Calculated properties

When rhombohedral Ga4AlAsBi4 (space group R3m) is calculated with PET-OMAD-S (machine-learned potential) (remark: without LO-TO splitting), the maximum zone-center phonon frequency (no LO-TO splitting) is 285 cm-1.